Computed values

Crystal	Symmetry	System	Functional	Remark	Result
Si at the C site near the SiO2/polar 4H-SiC interfaces, model no. 3	-	6.4 Å into the 4H-SiC from interface 1, the Si face, (0001), of 4H-SiC against SiO2, at a site bonded to 4 Si	hybrid DFT (HSE06)	one site in one model; shallow levels aren't counted	stable charge state at the VBM of 4H-SiC 1 e; most stable charge state when EF lies at the CBM of 4H-SiC 0.00 e
zinc-blende InP	F-43m	Mg on In's site next to P on In's site, charge -1, C1 symmetry, local vibrational mode: the 13th highest of 14 found about its light atoms, in a phonon gap	DFT (r2SCAN)	its lab check passed, but had no case like this; further local modes may be missing	Δω_harm (²⁴Mg → ²⁶Mg at the defect Mg) -2.5 cm-1
Sr/Hf co-doped rocksalt AlN with 8.33% Sr and 8.33% Hf on the cation sites	-	stress-free, one quasi-random Al40Sr4Hf4N48 cell	DFT (r2SCAN)	not checked against measurements	lattice constant a 4.251 Å
the aqueous cleavage of the In-As bond of In(OH)2(H2O)-AsH2 (a cluster model of InAs) by acid hydrolysis with H3O⁺	-	1 further explicit water, etchant at 1 mol/L, hydrolysis	LC-ωPBE-D3(BJ)/SMD//B3LYP-D4	this method missed its lab check; the change with temperature is unreliable; the metal has fewer neighbors than in many solids, so may react far more easily than its film; the metal may hold too few waters; with so few waters the barrier may be far off; ωB97M-V's barriers on metals are below measured ones	per-bond log10 TST rate (rate in s⁻¹) for 1 M etchant at T = 80 °C -1.9; per-bond log10 TST rate (rate in s⁻¹) for 1 M etchant at T = 160 °C 0.3
TaB2	P6/mmm, #191	Pt(i) migration	DFT (r2SCAN)	not checked against measurements; the ideal crystal is unstable in this method	migration barrier within the (001) plane 4.61 eV; Em (3D), upper bound 5.23 eV; solution energy at the highest saddle point, relative to bulk Pt 11.08 eV; true interstitial energy above the ground-state configuration on a host lattice site 5.07 eV; interstitial migration energy Em along a path that never takes a substitutional site 0.08 eV
O loss from adsorbed HCOOH to give CHOH* and O* on Ir(211) after preadsorption of 1.6 C5H5 per nm²	-	1.82 nm² cell	r²SCAN+rVV10//rev-vdW-DF2	the same calculation in rev-vdW-DF2 missed its lab check on clean surfaces' barriers; the clean surface's cell may differ in width	transition-state destabilization relative to the clean surface, both energies referenced to the gas (positive = less stable) 0.08 eV
hafnon (HfSiO4)	-	interstitial hydrogen atom adjacent to an oxygen vacancy (H(i)–V(O)), charge +1, atom: O with 1 Si at 1.61 Å and 2 Hf at 2.19 to 2.23 Å, 2.4 Å from the defect	r²SCAN ΔSCF	such values missed their lab check; the H fills the vacancy	O 1s XPS chemical shift relative to the defect-free host 0.63 eV; O 1s BE shift due to initial-state effects, relative to the perfect lattice 0.66 eV; final-state contribution to the O 1s core-level shift relative to the perfect crystal -0.03 eV
α-cristobalite SiO2 (101) with a trimethylsiloxy grafting density of 2.4 nm⁻² and a surface OH density of 2.4 nm⁻²	-	C atom (in a molecule with no bond to the surface; bonded to 3 H and C) of intact adsorbed BuOH, coverage 0.61 per nm²	r²SCAN+rVV10	one of several forms of this termination	C-H bond distance 1.09 Å; interatomic distance between bonded C atoms 1.52 Å; height above the topmost non-hydrogen atom of the adsorbate-free surface 1.3 Å
Si(100)-(2×1), with one F on each dimer atom	-	F atom (in CF2; bonded to C; one of 2 alike) of reacted CF2 (inserted into a surface Si-Si bond), coverage 0.85 per nm²	r²SCAN on r²SCAN+rVV10 geometries	other products may be lower	ground-state Bader charge of F -0.65 e; net Bader charge of the core-ionized fluorine atom, core-hole charge included 0.05 e; gain in QTAIM electron population of the adsorbate due to the core hole (exaggerates the charge transfer) 0.35
amorphous SiO2 on an amorphous InGaZnO4 substrate	-	In atom (bonded to 5 O at 2.01 to 2.33 Å; 4.0 Å from the defect's centre; 0.7 Å into the amorphous SiO2 from the interface) at an O vacancy with added N (charge +5; 2.1 Å into the amorphous InGaZnO4 from the interface) in a stack	r²SCAN ΔSCF on HSE06 geometries	atoms' shifts narrowly missed their lab check; one small model of the interface; includes a wider rearrangement of the stack; an unsure alignment; atoms move off their sites; the passivant doesn't stay bonded at the defect; a final state kept from drawing electrons into an empty level; includes this model's interface dipole	ΔEB(In 3d) referenced to the average line position inside the a-InGaZnO4 layer without the defect 2.51 eV
am-HfO2 with a surface OH concentration of 6.7 per nm²	-	surface O atom (bonded to 3 Hf, and to Al of the adsorbate; 2.5 Å below the adsorbate-free surface's top heavy atom) beside intact adsorbed AlHMe2, coverage 0.84 per nm²	r²SCAN on r²SCAN+rVV10 geometries	one small patch, and a learned potential made the glass	ground-state Bader charge of O -1.49 e; net Bader charge of the core-ionized oxygen atom, core-hole charge included -0.89 e
clean anatase-TiO2(101) slab	-	N atom (bonded to N and C) of intact adsorbed benzotriazole, coverage 0.86 per nm²	r²SCAN ΔSCF on r²SCAN+rVV10 geometries	not checked against measurements	core-level N 1s binding-energy shift (relative to N bonded to N and C in gaseous benzotriazole) -0.18 eV; initial-state part of the N 1s shift (relative to N bonded to N and C in gaseous benzotriazole) 1.08 eV; final-state (screening) part of the N 1s shift (relative to N bonded to N and C in gaseous benzotriazole) -1.26 eV
an extra N atom in amorphous W64B20N16	-	in one cell, at the highest saddle of the easiest endless path, with nearby atoms W 1.98, W 2.00, W 2.12 Å away, without zero-point energy	RPBE on rescaled r²SCAN geometries	not checked against measurements; a cell of the glass isn't fully settled; the settled glass's own saddles weren't calculated, which makes the barrier unsure; exchange with the host's own atoms wasn't searched, and may be easier; for H in metallic glasses such barriers are mostly above the measured ones; a learned potential made the glass	Ea for permeation from N2(g) per atom 1.49 eV
amorphous In-Ga oxide (In:Ga = 1:5)	-	O atom (bonded to 1 In and 2 Ga; 3.82 Å from the defect) at interstitial H (charge -1; as a hydroxyl; nearest metals Ga at 2.5 Å, Ga at 2.5 Å, Ga at 2.6 Å, Ga at 2.6 Å and Ga at 2.9 Å)	DFT (r2SCAN)	not checked against measurements; a learned potential made the glass; metals trap two of the electrons, and in HSE06 such forms are almost never as stable as charge +1; includes a lasting rearrangement of the glass; without the cell's charged background, about 0.2 eV higher per unit of positive charge; with the core hole its sign may differ	initial-state O 1s core-level binding energy shift relative to the O average in the defect-free film 0.20 eV; initial-state O 1s core-level binding energy shift relative to the same atom in the defect-free structure -0.01 eV
aqueous-phase reaction [Zr(C2H5NO2)(OH)2(H2O)4]²⁺ + C2H5NO2 → [Zr(C2H4NO2)(C2H5NO2)(OH)(H2O)3]²⁺ + 2 H2O	-	ligand, in any protonation state: glycinate	PBE0-D3(BJ)/SMD//B3LYP-D4 with no outer waters	not checked against measurements, and ωB97M-V/SMD's mean absolute error on binding constants is 9.3 log units	log10 equilibrium constant (25 °C) 6.8
monoclinic ZrO2	P21/c	Ge on Zr's site next to Si on Zr's site, charge +1, spin 1/2, about C1 symmetry, nucleus: Zr with 7 O at 2.04 to 2.27 Å, 2.25 Å from the atom with the most spin	PBEsol on HSE06 geometries	the isotropic part lacks core polarization	⁹¹Zr dipolar hyperfine term T (A∥ = a_iso + 2T) 0.22 MHz
interstitial Si near the interface of HfO2/SiO2 on Si(001)	-	1.7 Å into the amorphous SiO2 from interface 2, the first interface of SiO2 with HfO2, bonded to 2 O at charge +2, bonded to 3 O + 1 Si at charge 0	hybrid DFT (HSE06)	one site in one model; one charge is only metastable; includes a wider rearrangement of the stack; the defect moves or rebonds away from this site; not converged with the cell's size; this method missed its lab check; includes rebonding	ΔQ (+1/0) 26.8 amu^½ Å
HfZrO4	Pc, #7	rhodium-for-hafnium substitution (RhHf), polar orthorhombic phase, Hf and Zr in alternate (001) planes, charge +1, spin 1, about C1 symmetry, nucleus: Rh with 6 O at 1.80 to 2.07 Å, part of the defect and with the most spin	hybrid DFT (HSE06)	transition-metal guests' couplings missed their lab check; the orbital term is left out, and may be large	¹⁰³Rh isotropic hyperfine parameter a 37.8 MHz; anisotropic ¹⁰³Rh hyperfine constant b (A∥ = a + 2b) -10.5 MHz
3C-SiC	F-43m	Cu on Si's site, 3C polytype, charge -1, spin 1, about C3v symmetry, nucleus: C with 4 Si at 1.88 to 1.90 Å, 4.77 Å from the atom with the most spin, mean of 6 alike	hybrid DFT (HSE06)	-	A_iso(¹³C) 6.56 MHz; ¹³C anisotropic hyperfine parameter b (A∥ = a + 2b) 1.63 MHz; integrated spin magnetization in the atom's Voronoi volume 0.029 electrons; spin-up minus spin-down s occupation in the atom's PAW sphere 0.002 electrons; p-projected spin magnetization within the atom's PAW sphere 0.017 electrons
Ir atom dissolved interstitially in amorphous Nb2O5	-	charge +2, Fermi level at mid-gap, mean over cells' lowest sites	HSE06 on r²SCAN geometries	not checked against measurements; a learned potential made the glass; charge or spin leaves the guest in some cells; the glass settled further in some cells	formation energy with μ_Ir set to the energy of an isolated Ir atom -5.19 eV
amorphous In-Zn oxide (In:Zn = 1:2)	-	Zn atom (bonded to 5 O; 3.92 Å from the defect) at interstitial H (charge -1; as H on metal; nearest metals Zn at 1.6 Å, In at 1.9 Å, Zn at 2.1 Å, Zn at 2.6 Å and Zn at 3.2 Å)	DFT (r2SCAN)	not checked against measurements; a learned potential made the glass; usually not the lowest form at this charge; without the cell's charged background, about 0.2 eV higher per unit of positive charge; with the core hole its sign may differ	initial-state Zn 1s core-level binding energy shift relative to the Zn average in the defect-free film -0.15 eV; initial-state Zn 1s core-level binding energy shift relative to the same atom in the defect-free structure 0.03 eV
rearranged form of amorphous Al2O3 with OH, then modified (added HF: 0.9 per nm²)	-	recoil ejection of AlF(OH) from the surface, kick along the outward normal to the group AlF(OH) as a whole, which has 2 Al-O bonds to the surface and whose Al lies 2.05 Å below the highest atom, 1.11 nm² cell at 0 K	r²SCAN+rVV10 on r²SCAN geometries	not checked against measurements; a learned potential made the glass	energy to remove a neutral AlF(OH) fragment to infinity without any relaxation 8.81 eV
non-crystalline In-Ga oxide of metal composition In:Ga = 1:1	-	12 non-hydroxyl O atoms (those within 4 Å of the defect) at interstitial H (charge +1; as a hydroxyl; nearest metals Ga at 2.4 Å, Ga at 2.5 Å, In at 2.6 Å, In at 2.6 Å and In at 2.7 Å)	DFT (r2SCAN)	not checked against measurements; a learned potential made the glass; without the cell's charged background, about 0.2 eV higher per unit of positive charge	average initial-state O 1s BE shift vs. the same atoms in the defect-free cell 0.14 eV
amorphous In-Ga-Zn-O (In:Ga:Zn = 2:1:3)	-	In atom (with a share of the trapped electrons; neighbours O at 2.11, 2.19, 2.26 and 2.57 Å; nearest metal Zn at 2.57 Å; 1.8 Å from the defect) at an O vacancy holding one H (charge -1; as H on metal; the missing O was bonded to 1 In and 2 Zn; nearest metals Zn at 1.2 Å, In at 1.8 Å, Zn at 2.0 Å, Zn at 3.2 Å and Zn at 3.3 Å)	r²SCAN ΔSCF	not checked against measurements; a learned potential made the glass; it may ionize in a larger cell; metals trap two of the electrons, and in HSE06 such forms are almost never as stable as charge +1; without the cell's charged background, about 0.2 eV higher per unit of positive charge	core-electron binding energy shift ΔCEBE of In 3d from the In mean in the defect-free film -0.59 eV
one Bi adatom at the triangular-microfaceted B step of the Rh(111) surface	-	-	r²SCAN+rVV10	this method missed its lab check on metal adatoms; the slab's magnetism may be an artefact	adatom binding energy at the foot of the step, relative to the free atom (negative if bound) -5.048 eV
bare AlN (10-10) substrate	-	surface Al atom (bonded to 3 N, and to F of the adsorbate; 0.1 Å above the adsorbate-free surface's top heavy atom; one of 3 alike) beside reacted hexafluorobutadiene (split into 3 × F (on Al) and C4F3 (on Al and N)), coverage 1.08 per nm²	PBEsol ΔSCF on r²SCAN+rVV10 geometries	its lab check passed, but had no case like this; other products may be lower	Al 2p3/2 chemical shift referenced to the substrate's own Al 2p3/2 line 0.50 eV
MgO	Fm-3m, #225	cobalt-for-magnesium substitution (CoMg), net spin 0 μB at charge +1 and 1 μB at charge 0, in a metastable form at charge 0	HISS	the spin is unsure; a lower electronic state was found; a real capture probably passes through an excited state; from an extrapolated curve; such barriers missed their lab check, and real ones can be far lower	classical activation energy for electron capture at charge +1, from the CC diagram 1.42 eV
HfO2 on Si(001)	-	Si atom (bonded to 3 Si at 2.35 to 2.43 Å and 1 Hf at 3.15 Å; 0.0 Å from the defect's centre; 0.3 Å into the Si from the interface) at a Si dangling bond (backed by three Si) (charge -1; 0.3 Å into the Si from the interface) in a stack	r²SCAN ΔSCF on HSE06 geometries	atoms' shifts narrowly missed their lab check; one small model of the interface; the frozen core made Si's shifts 12% too large in test molecules	Si 2p CLS vs. the same atom with the defect absent -1.14 eV
thermal ALD of Co on Co(0001) from Co(iPr-amd)2, then N2O	-	doses: 10 Pa for 2 s then 100 Pa for 10 s, with 5 s purges, iPr-amd: N,N'-diisopropylacetamidinate	a mean-field microkinetic model on optB88-vdW//rev-vdW-DF2 (worse than guessing on published processes)	this model missed its lab check; the precursor already loosens a ligand as it lands; the model has no sink for the precursor's carbon, so any that stays limits growth; saturation is unsure, as dense layers rebuild the surface	ALD window lower temperature limit, 50–400 °C scan 275 °C
5L-WSe2 in the AbA/CaC/AcA/CaC/AbA stacking configuration	-	sites lettered from the bottom, anions in capitals	optB86b-vdW	not checked against measurements; sensitive to the choice of valence shells	interlayer binding energy per unit area per interface 25.12 meV Å⁻²
cubic GaAs	-	tellurium-for-arsenic substitution adjacent to a silicon-for-arsenic substitution (TeAs–SiAs), in its lowest form at each charge	hybrid DFT (HSE06)	-	ΔEf (q = 0) at a hydrostatic volume change ΔV/V0 = -1.5% 81 meV; ΔEf (q = 0) at a hydrostatic volume change ΔV/V0 = +1.5% -79 meV; ΔEf at -2% biaxial strain in the (001) plane, lowest-energy defect orientation, q = 0 120 meV; ΔEf at +2% biaxial strain in the (001) plane, lowest-energy defect orientation, q = 0 -124 meV; formation energy at -1% strain under [110] uniaxial stress relative to the unstrained crystal, charge state 0, energetically most favourable orientation 29 meV; formation energy at +1% strain under [110] uniaxial stress relative to the unstrained crystal, charge state 0, energetically most favourable orientation -31 meV
(0001) face of wurtzite-structure ZnO after hydroxylation, carrying 5.6 OH bridges per nm²	-	F atom (bonded to Mo; accepting an H bond from O; one of 5 alike) of intact adsorbed MoF6, coverage 0.92 per nm²	PBEsol ΔSCF on r²SCAN+rVV10 geometries	its lab check passed, but had no case like this; the slab has an unscreened polarization field; partly dissociated, with a bond stretched by over 18%; the slab's own field lowers the top's lines by roughly 0.2 eV against the substrate's; a bond of the surface opens	BE(F 1s) relative to E_vac of the surface prior to adsorption (single-line experimental calibration) 687.70 eV